## Sc2Al (P63/mmc, #194), Ga-on-Al substitution, substituted fraction x = 1/12
PBEsol results
density of states within about 0.4 eV of the Fermi energy: 1.118 states/eV per atom

## VRu2Fe (Fm-3m, #225), Ta-on-vanadium substitution, Ta doping level: 25%
r2SCAN results
density of states within about 0.4 eV of the Fermi energy: 0.500 states/eV per atom
near-E_F spin polarization: -20.82 %
total magnetic moment per cell: 18.75 μ_B
largest single-site spin moment (m_max): 3.330 μ_B

## SrZrNi4P4 (C2/m, #12)
PBE results
density of states within about 0.4 eV of the Fermi energy: 0.363 states/eV per atom

## Sn2STe3 (P2/m)
PBE+D3(BJ) results
density of states within about 0.4 eV of the Fermi energy: 0.503 states/eV per atom

## In4GaSb5 (Cm, #8)
r2SCAN results
density of states within about 0.4 eV of the Fermi energy: 0.023 states/eV per atom

## Nb2CSn MAX phase (P63/mmc)
BLYP results
density of states within about 0.4 eV of the Fermi energy: 0.499 states/eV per atom

## TiNbC2 (R-3m, #166)
LAK results
density of states within about 0.4 eV of the Fermi energy: 0.298 states/eV per atom

## Nb6AlGa (Pm-3, #200)
PBEsol results
density of states within about 0.4 eV of the Fermi energy: 1.254 states/eV per atom
energy of mixing ΔE_mix (reference states: Nb3Ga and Nb3Al, both in space group Pm-3n): -3.534 meV/atom

## InBP2 (R3m, #160)
LAK results
density of states within about 0.4 eV of the Fermi energy: 0.023 states/eV per atom

## SbNbSe4, sheet, under +3% of biaxial strain in its plane
PBEsol results
density of states within about 0.4 eV of the Fermi energy: 0.285 states/eV per atom

## AuInO2 (R-3m, #166), neutral Au on the In site, supercell size: 28 atoms
r2SCAN+rVV10 results
density of states within about 0.4 eV of the Fermi energy: 0.280 states/eV per atom

## MoB4 (Immm, #71), neutral Mo vacancy, supercell size: 40 atoms
revPBE results
density of states within about 0.4 eV of the Fermi energy: 0.171 states/eV per atom

## Co3NiSi8 (Pm-3m)
PBEsol results
density of states within about 0.4 eV of the Fermi energy: 0.279 states/eV per atom

## TiTa3Nb2N6 (Pm, #6), neutral Ta vacancy (site 3 of 3), supercell size: 24 atoms
PBE results
remark: doubtful: the average over energy may be far from the value at the Fermi level itself, and can even change the other way
density of states within about 0.4 eV of the Fermi energy: 0.272 states/eV per atom

## C15 CaAl2 (Fd-3m)
r2SCAN+rVV10 results
density of states within about 0.4 eV of the Fermi energy: 0.439 states/eV per atom

## VFeB2 (Amm2, #38), Cu-on-Fe substitution, substituted fraction x = 1/7
PBE results
density of states within about 0.4 eV of the Fermi energy: 0.552 states/eV per atom
near-E_F spin polarization: -4.32 %
total magnetic moment per cell: 10.4 μ_B
largest single-site spin moment (m_max): 1.601 μ_B